Simulation summary

Formula, Symmetry, Case, Functional, Remark, "Change in relaxed work of separation per Nb atom (bulk-to-surface segregation energy, negative if embrittling) [eV]", Relative change in relaxed work of separation with respect to the pure crystal [%]
Mo, Im-3m, "cleavage fracture on a (100) plane decorated with Nb_Mo substitutional defects, 2.52 Nb per nm² or 1 per 4 primitive cells of the plane, neutral cell, cut between atomic planes 1.58 Å apart", PBEsol on rescaled r²SCAN geometries, the same calculation in r2SCAN missed its lab check; may be of another magnetic state, -0.12, -0.7